| Formula | Case | Theory | Remark | Energy of the parent bulk crystal relative to the bulk monoclinic (P21/c) phase [meV per cation] |
|---|---|---|---|---|
| vacuum-separated ZrO₂ (100) slab containing 5 cation planes and constructed from the nonpolar orthorhombic structure (space group Pbcn) | 5.0 x 5.6 x 5.2 Å reference cell for hkl, uncovered surfaces | r2SCAN on r2SCAN+rVV10 geometries | not checked against measurements | 125.9 |
| a free-standing (110) film of 6 cation layers cut from tetragonal (P42/nmc) HfO2 | indexed on a 3.6 × 3.6 × 5.2 Å cell, with 1 × (O replaced by 2 Cl) on each face per 26 Å² cell | HSE06 on r2SCAN+rVV10 geometries | not checked against measurements | 154.7 |